With PBEsol on r2SCAN+rVV10 geometries, we obtain for a vacuum-separated ZrO2 (111) slab containing 6 cation planes and constructed from the non-centrosymmetric orthorhombic structure (space group Pca2_1) (polar axis c, with 1 × (OH⁻ added on the positive face and H⁺ added on the negative face), doped with 1 Si for Zr per 46 Å² cell, dopants in the outermost cation layer at the polarization's negative face) (remark: the same calculation in r2SCAN+rVV10 missed its lab check; includes a lasting rearrangement of the host) an E_seg (vs. middle of the slab, negative = favorable) of -1.411 eV per Si.

With r2SCAN+rVV10, we obtain for a free-standing (100) film of 6 cation layers cut from β (C2/m) Ga2O3 (indexed on a 12.2 × 3.0 × 5.8 Å cell, 2×1 cell, bare, doped with 1 Si for Ga and 1 N for O per 35 Å² cell, dopants in the second cation layer) (remark: this method missed its lab check) an E_seg (vs. middle of the slab, negative = favorable) of -0.144 eV per Si.